compound	case	method	remark	Bader charge of the kicked C (before the kick) [e]	mean Bader charge of the Si bonded to it (before the kick) [e]
4H-SiC(0001), with one OH on each top Si atom	recoil ejection of C from the surface, kick along the outward normal to the C atom, which has 4 C-Si bonds to the surface and lies 2.67 Å below the highest atom, 0.98 nm² cell at 0 K	DFT (r2SCAN)	Bader's method divides the host's own bonds unreliably	-2.74	2.82